Within r²SCAN, AgTlSiSe4 in #82 is found to have a Hill-averaged shear modulus GH of 16.68 GPa, a Young's modulus (Voigt–Reuss–Hill average) of 42.48 GPa, an elastic constant C11 of 46.82 GPa, an elastic constant C12 of 24.31 GPa and an elastic constant C13 of 24.08 GPa.
Within SevenNet-l3i5+D3(BJ) (machine-learned potential), AuAlTiSe4 (gold aluminum titanium selenide) in #82 is found to have a Hill-averaged shear modulus GH of 13.14 GPa, a Young's modulus (Voigt–Reuss–Hill average) of 35.63 GPa, an elastic constant C11 of 51.21 GPa, an elastic constant C12 of 30.96 GPa, an elastic constant C13 of 37.79 GPa and an elastic constant C33 of 60.44 GPa.
Within PET-MAD-S 1.6 (machine-learned potential), MoSi2-type Au2Al is found to have a Hill-averaged shear modulus GH of 27.49 GPa, a Young's modulus (Voigt–Reuss–Hill average) of 77.05 GPa and a Poisson's ratio (Voigt–Reuss–Hill average) of 0.402.
Within MACE-MPA-0 (machine-learned potential), MoRu8 in I4/mmm is found to have a Hill-averaged shear modulus GH of 186.4 GPa, a Young's modulus (Voigt–Reuss–Hill average) of 467.9 GPa, an elastic constant C11 of 594.5 GPa, an elastic constant C12 of 136.2 GPa, an elastic constant C13 of 227.5 GPa and an elastic constant C33 of 492.8 GPa.
In3CuO (indium copper oxide) in #127 was studied in MACE-MPA-0 (machine-learned potential) (remark: doubtful: it relaxed to a cell whose proportions differ from the given one's by over 8%), where its Hill-averaged shear modulus GH equals 44.77 GPa, its Young's modulus (Voigt–Reuss–Hill average) equals 116.5 GPa, its elastic constant C11 equals 157.2 GPa, its elastic constant C12 equals 133.4 GPa, its elastic constant C13 equals 17.16 GPa and its elastic constant C33 equals 233.4 GPa.
Co2Pt2Ni3 intermetallic in #8 was studied in EAM (force field), where its Hill-averaged shear modulus GH equals 59.55 GPa, its Young's modulus (Voigt–Reuss–Hill average) equals 162.7 GPa, its Poisson's ratio (Voigt–Reuss–Hill average) equals 0.366, its vL (polycrystal) equals 4.517 km s⁻¹, its transverse wave speed cT in a polycrystalline solid equals 2.078 km s⁻¹ and its Debye temperature ΘD from the average sound velocity equals 306.5 K.
Within r²SCAN, MgB2Se4 in #87 (keeping the MgB2S4 lattice) is found to have a Hill-averaged shear modulus GH of 34.77 GPa, a Young's modulus (Voigt–Reuss–Hill average) of 90.49 GPa, an elastic constant C11 of 104.2 GPa, an elastic constant C12 of 60.25 GPa and an elastic constant C13 of 44.16 GPa.
InAl2P2Sb in Imm2 was studied in PET-OMAD-S (machine-learned potential), where its Hill-averaged shear modulus GH equals 29.40 GPa, its Young's modulus (Voigt–Reuss–Hill average) equals 76.76 GPa, its Poisson's ratio (Voigt–Reuss–Hill average) equals 0.305, its Vickers hardness HV from an empirical formula equals 4.439 GPa, its vL (polycrystal) equals 5.138 km s⁻¹ and its transverse wave speed cT in a polycrystalline solid equals 2.719 km s⁻¹.